Simulation summary

V$_2$N (P$\bar{3}$1m, #162), Be diffusing by the vacancy mechanism, V-site substitutional–vacancy pair, vacancy also on the V site by RPBE on r²SCAN geometries (remark: the same calculation in r2SCAN missed its lab check; a structure wasn't relaxed in its final electronic state) -> activation energy of diffusion at a fixed vacancy concentration 2.12 eV
initially bare WO$_3$(001) (monoclinic phase) + 2.8 HF/nm² adsorbed, surface area of 1.08 nm² per cell by r²SCAN+rVV10 -> mean Bader charge (added F bonded to 1 W) -0.66 e, mean F-W bond length (added F bonded to 1 W) 1.917 Å
GaN, defect pair of Al replacing Ga and Li replacing Ga, charge -1, spin 1/2, about C1 symmetry, nucleus: N with 3 Ga at 1.94 Å, with the most spin by PBEsol on HSE06 geometries -> isotropic ¹⁴N hyperfine coupling a 17.6 MHz, axial ¹⁴N hyperfine coupling b (A∥ = a + 2b) 24.8 MHz, quadrupole coupling eQVzz/h of ¹⁴N 2.07 MHz, net spin on the atom (in its Voronoi cell) 0.538 electrons
bare Ru(0001), band of the bend of CH bonded to two C and Ru (the 6th highest in wavenumber of 6 such; 3 modes per cell) at the reacting site before the step C5H5* → C5H4* + H* (earlier: Cp is adsorbed alone), 1.0 nm² cell by PBEsol (remark: such values missed their lab check in r2SCAN+rVV10) -> harmonic wavenumber (intensity-weighted mean) 728 cm-1
amorphous ternary oxide containing indium and gallium in a mole ratio of 1 to 5, O atom (of a hydroxyl; neighbours Ga at 1.87 Å (which has 5 O), Ga at 2.14 Å (5 O); H at 0.971 Å; 0.97 Å from the defect) at interstitial H (charge -1; as a hydroxyl; nearest metals Ga at 2.3 Å, Ga at 2.8 Å, Ga at 2.8 Å, Ga at 2.8 Å and Ga at 3.2 Å) by HSE06 on r²SCAN geometries (remark: such values missed their lab check; a learned potential made the glass; the structure isn't a minimum in HSE06; metals trap two of the electrons, and in HSE06 such forms are almost never as stable as charge +1; the sign means little, as η is near 1) -> quadrupole coupling C_Q of ¹⁷O 6.42 MHz, field-gradient asymmetry η 0.91
gas-phase reaction In(CH$_3$O)$_2$(CH$_3$) + CH$_3$OH → In(CH$_3$O)$_3$ + CH$_4$ by transition-state theory with Eckart tunneling on PBE0-D3(BJ)//ωB97X-D3(BJ) (remark: the same calculation in ωB97M-V missed its lab check on rates) -> log10 of the rate constant in cm³ molecule⁻¹ s⁻¹ (100 °C, high-pressure limit) -23.5, log10 of the rate constant in cm³ molecule⁻¹ s⁻¹ (200 °C, high-pressure limit) -21.8, log10 of the rate constant in cm³ molecule⁻¹ s⁻¹ (300 °C, high-pressure limit) -20.5, log10 of the rate constant in cm³ molecule⁻¹ s⁻¹ (400 °C, high-pressure limit) -19.6
W on Mo's site in a stack of monoclinic HfO2(010) between Mo(110) electrodes with 5.6 more O per nm², in the electrode's outer plane at interface 1, at a site bonded to 9 Mo + 2 O, 9.4×10¹³ per cm² by HSE06 (remark: one site in one model; only its sign was checked against measurements) -> shift of the electron barrier (positive if the effective work function rises) -0.03 eV
HfO$_2$ (Pca2$_1$, #29), defect pair of C replacing O and La replacing Hf, charge +1, at a 4-fold site of O, C1 symmetry, local vibrational mode: the only one by r2SCAN (remark: its lab check passed, but had no case like this) -> isotope shift of the harmonic wavenumber (¹³C in place of ¹²C at the defect's C) -21.9 cm-1
initially bare hexagonal La2O3(0001), after adsorbing 7.5 HBr per nm², removal of one surface atom as H2O(g), 1.20 nm² cell by HSE06//r²SCAN+rVV10 (remark: not checked against measurements; a rebuilt layer, which a real surface needn't reach; an upper bound) -> removal energy (at the easiest site found, with any ligands taken from the surface) 1.69 eV
amorphous Ga2O3, O atom (bonded to 3 Ga; 2.92 Å from the defect) at an O vacancy (charge 0; the missing O was bonded to 3 Ga; nearest metals Ga at 1.7 Å, Ga at 1.7 Å, Ga at 2.1 Å, Ga at 3.1 Å and Ga at 3.2 Å) by r2SCAN (remark: such values missed their lab check; a learned potential made the glass; the sign means little, as η is near 1) -> quadrupole coupling C_Q of ¹⁷O -5.18 MHz, field-gradient asymmetry η 0.98
initially bare Al(111), then modified (added F: 14.5 per nm²), recoil ejection of F from the surface, kick along the outward normal to the F atom, which has 1 F-Al bond to the surface and is outermost, 0.83 nm² cell at 0 K, one trajectory after a recoil of 8.851 eV by r²SCAN molecular dynamics -> gain in potential energy (at 5.89 fs) 1.70 eV, gain in potential energy (at 12.73 fs) 3.66 eV, gain in potential energy (at 19.51 fs) 4.92 eV, gain in potential energy (at 29.21 fs) 5.95 eV, gain in potential energy (at 40.44 fs) 6.51 eV, gain in potential energy (at 52.71 fs) 6.67 eV
monoclinic ZrO$_2$ (P2$_1$/c, #14), defect pair of Si replacing Zr and a missing O atom, charge -1, spin 1/2, on the O site with 3 Zr at a mean 2.09 Å, about C1 symmetry, nucleus: O with 1 Si at 1.72 Å and 2 Zr at 2.11 to 2.15 Å, 1.72 Å from the atom with the most spin by HSE06 -> net p spin on the atom (in its PAW sphere) 0.003 electrons